isokite (CaMg(PO4)F): theory against experiment

Density
- calculated, r2SCAN: 3.26 g/cm³
- measured: 3.24 g/cm³ (isokite)
- measured: 3.248 g/cm³ (isokite, from X-ray cell)
- measured: 3.32 g/cm³ (isokite, natural mineral, about 1.6 wt% SrO)
- measured: 3.29 g/cm³ (isokite, measured specific gravity)